Simulation summary

Calculations on the (11-20) surface of As2 Ga3 In1 N2 (R3m) (t_film = 7.2 Å) with r²SCAN (remark: doubtful: the cell isn't fully relaxed) yield a surface energy of 0.02 J/m².
Calculations on the (110) surface of Cr2 W3 (P4/mmm) (t_film = 4.3 Å) with PET-OMat-S (machine-learned potential) yield a surface energy of 3.00 J/m².
Calculations on the (10-10) surface of ordered K2.5Li0.5Sb (R-3m) (t_film = 8.6 Å) with r2SCAN+D3(BJ)-ATM+SOC (remark: doubtful: it includes the strain energy of another functional's geometry) yield a surface energy of 0.43 J/m².
Calculations on the (10-10) surface of Ca3 Ga1 In2 Mg3 (P-62m) (t_film = 6.9 Å) with PET-OMat-S (machine-learned potential) yield a surface energy of 0.72 J/m².
With sX-LDA, we obtain for the (11-20) surface of Be2 Se5 Zn3 (R3m) (t_film = 7.7 Å) (remark: doubtful: it includes the strain energy of another functional's geometry) a surface energy of 0.46 J/m².
Calculations on the (11-20) surface of Ga4BAs3Sb2 (R3m) (4.0 Å film) with HISS (remark: doubtful: it includes the strain energy of another functional's geometry) yield a surface energy of 0.54 J/m².
With HSE, we obtain for the (10-10) surface of Po3 Ra2 Sr1 (P-3m1) (t_film = 4.4 Å) (remark: doubtful: it includes the strain energy of another functional's geometry) a surface energy of 0.58 J/m².
Calculations on the (11-20) surface of EuPdP (P63/mmc) (4.1 Å film) with GGA-PBEsol yield a surface energy of 1.36 J/m².
Calculations on the (001) surface of Ag1 Ba2 O4 (I4/mmm) (t_film = 6.4 Å) with r2SCAN+rVV10 (remark: doubtful: it includes the strain energy of another functional's geometry) yield a surface energy of 0.65 J/m².
With MACE-MPA-0 (machine-learned potential), we obtain for the (100) surface of Pd3 Pt4 Ru1 (I4/mmm) (t_film = 9.7 Å) a surface energy of 1.98 J/m².
With GGA-PBEsol, we obtain for the (11-20) surface of Mg2 Pb2 S5 Sn1 (R3m) (t_film = 5.9 Å) a surface energy of 0.61 J/m².
Calculations on the (010) surface of As3 Bi1 Se6 (P21/m) (t_film = 3.8 Å) with DFT-LDA (remark: doubtful: it includes the strain energy of another functional's geometry) yield a surface energy of 0.30 J/m².
Calculations on the (100) surface of Cl1 Hf1 S2 Tl1 (P21/m) (t_film = 16.0 Å) with DFT-LDA (remark: doubtful: it includes the strain energy of another functional's geometry) yield a surface energy of 0.21 J/m².
With r²SCAN, we obtain for the (010) surface of Hf2NbVN4 (Cm) (4.7 Å film) a surface energy of 2.77 J/m².
With HSE, we obtain for the (010) surface of O4 Rh1 Sb1 (P21/c) (t_film = 6.9 Å) a surface energy of 1.48 J/m².
With DFT-LDA, we obtain for the (100) surface of Au1 Ba1 Ge2 (Cmcm) (t_film = 11.8 Å) (remark: doubtful: it includes the strain energy of another functional's geometry) a surface energy of 1.01 J/m².